Within rVV10, a substitutional S impurity at the Se site (site 7 of 7) in Pt3ZrTeSe7 in No. 156 (1 of 21 replaced) (remark: doubtful: the average over energy may be far from the value at the Fermi level itself, and can even change the other way) is found to have a D(E) averaged from about 0.4 eV below to about 0.4 eV above EF of 0.321 states/eV per atom. Within N12, the Pt-Pd-Ag compound PtPdAg14 in No. 38 is found to have a D(E) averaged from about 0.4 eV below to about 0.4 eV above EF of 0.308 states/eV per atom. the Ta-V-Mo compound TaV8Mo in No. 12 was studied in PBEsol, where its D(E) averaged from about 0.4 eV below to about 0.4 eV above EF equals 1.397 states/eV per atom and its formation energy referenced to the C2/m phases of V9Mo and Ta9Mo equals 20.70 meV/atom. A neutral Ca vacancy in Ca2Ni4ZnP3 in P-4m2 (30-atom cell) was studied in PBEsol, where its D(E) averaged from about 0.4 eV below to about 0.4 eV above EF equals 0.535 states/eV per atom. Within TM, a neutral missing Y atom in Y-Au compound YAu5 in No. 216 (calculated in a cell of 24 atoms) is found to have a D(E) averaged from about 0.4 eV below to about 0.4 eV above EF of 0.428 states/eV per atom. Within HSE06, ZrAg2In in Fm-3m is found to have a D(E) averaged from about 0.4 eV below to about 0.4 eV above EF of 0.320 states/eV per atom. Within mBEEF, a neutral H interstitial in Ba-In-Al compound Ba5InAl5 in No. 187 (calculated in a cell of 33 atoms) is found to have a D(E) averaged from about 0.4 eV below to about 0.4 eV above EF of 0.555 states/eV per atom. A neutral He interstitial in iron aluminum germanide (Fe2AlGe) in No. 221 (calculated in a cell of 32 atoms) was studied in N12, where its D(E) averaged from about 0.4 eV below to about 0.4 eV above EF equals 0.797 states/eV per atom. A substitutional Pb impurity at the Al site in Ti-Mn-Fe-Al compound TiMnFeAl in No. 216 (1 of 8 replaced) was studied in r2SCAN+rVV10 (remark: doubtful), where its D(E) averaged from about 0.4 eV below to about 0.4 eV above EF equals 0.562 states/eV per atom, its DOS spin polarization near EF equals -12.46 %, its net magnetic moment of the simulation cell (spin only) equals 33.65 μ_B and its max. atomic spin moment ms equals 3.397 μ_B. A neutral Se vacancy (site 1 of 8) in TaNbW2Se8 in P3m1 (36-atom cell) was studied in HSE06, where its D(E) averaged from about 0.4 eV below to about 0.4 eV above EF equals 0.250 states/eV per atom. Within r²SCAN, Mo substituting for Zr in Ba2ScZrO6 in Fm-3m (1 in 4) (remark: doubtful) is found to have a D(E) averaged from about 0.4 eV below to about 0.4 eV above EF of 0.510 states/eV per atom and a net magnetic moment of the simulation cell (spin only) of 1.91 μ_B. Si4CSn3 in Cm was studied in HSE06 (remark: doubtful), where its D(E) averaged from about 0.4 eV below to about 0.4 eV above EF equals 0.249 states/eV per atom. Mg7In2Ga2 in C2/m was studied in LDA, where its D(E) averaged from about 0.4 eV below to about 0.4 eV above EF equals 0.352 states/eV per atom. the Ag-Ga-Al compound AgGa2Al5 in No. 12 was studied in r2SCAN+SOC, where its D(E) averaged from about 0.4 eV below to about 0.4 eV above EF equals 0.321 states/eV per atom. A substitutional Li impurity at the Ni site in β1-Ni3Si (1 of 24 replaced) was studied in r²SCAN, where its D(E) averaged from about 0.4 eV below to about 0.4 eV above EF equals 0.511 states/eV per atom. the Ca-Zn-Al-Sn compound Ca3ZnAl3Sn2 in No. 157 was studied in PBEsol, where its D(E) averaged from about 0.4 eV below to about 0.4 eV above EF equals 0.339 states/eV per atom. Ca3MgIn12 in P4/mmm was studied in r2SCAN-L (remark: doubtful), where its D(E) averaged from about 0.4 eV below to about 0.4 eV above EF equals 0.483 states/eV per atom. Sc8Nb12Ge11As in No. 44 was studied in r2SCAN+rVV10, where its D(E) averaged from about 0.4 eV below to about 0.4 eV above EF equals 0.497 states/eV per atom. A neutral missing Pd atom (site 1 of 4) in Pd-Bi compound Pd5Bi2 in No. 2 (calculated in a cell of 28 atoms) was studied in HSE06, where its D(E) averaged from about 0.4 eV below to about 0.4 eV above EF equals 0.380 states/eV per atom. Within MS2, the Mg-Zn-In-Ga compound Mg6ZnInGa in No. 190 is found to have a D(E) averaged from about 0.4 eV below to about 0.4 eV above EF of 0.388 states/eV per atom. In substituting for Al in Sc2Al in P63/mmc (16.7% In) was studied in LDA, where its D(E) averaged from about 0.4 eV below to about 0.4 eV above EF equals 1.165 states/eV per atom. Au2Ag5Zn4 in C2/m was studied in optB88-vdW, where its D(E) averaged from about 0.4 eV below to about 0.4 eV above EF equals 0.229 states/eV per atom. A substitutional Mn impurity at the Mg site (4-fold site) in beta′-Mg9Si5 (1 of 18 replaced) was studied in r²SCAN, where its D(E) averaged from about 0.4 eV below to about 0.4 eV above EF equals 0.107 states/eV per atom, its DOS spin polarization near EF equals -28.44 %, its net magnetic moment of the simulation cell (spin only) equals 4.921 μ_B and its max. atomic spin moment ms equals 4.088 μ_B. Within LDA, scandium telluride (ScTe) in No. 194 is found to have a D(E) averaged from about 0.4 eV below to about 0.4 eV above EF of 0.574 states/eV per atom.